Calculated properties

Q: What does r²SCAN ΔSCF on r²SCAN+rVV10 geometries give for a surface Ru atom (bonded to 6 Al and 4 Ru, and to 2 C of the adsorbate; 0.2 Å above the adsorbate-free surface's top heavy atom; one of 2 alike) beside intact adsorbed (benzene)(1,3-cyclohexadiene)ruthenium on pristine RuAl(110) (areal coverage of 1.00 per square nanometer) (remark: its lab check passed, but had no case like this; partly dissociated, with a bond stretched by over 18%; its calibration, in a metal, may not carry over; at best metastable, as a reacted form is lower)?
A: The core-level Ru 3d5/2 binding energy (from the Fermi level, calibrated to one measured line) is 279.16 eV.

Task: estimate the RPBE ΔSCF on r²SCAN+rVV10 geometries result for a surface Ru atom (bonded to 9 Ru, and to Si of the adsorbate; level with the adsorbate-free surface's top heavy atom; one of 2 alike) beside intact adsorbed SiCl2 on Ru(0001) (clean surface) (areal coverage of 0.99 per square nanometer) (remark: its lab check passed, but had no case like this; at best metastable, as a reacted form is lower).
Answer: core-level Ru 3d5/2 binding energy (from the Fermi level, calibrated to one measured line) 279.59 eV and core-level Ru 3d5/2 binding-energy shift (relative to the substrate's own line) -0.40 eV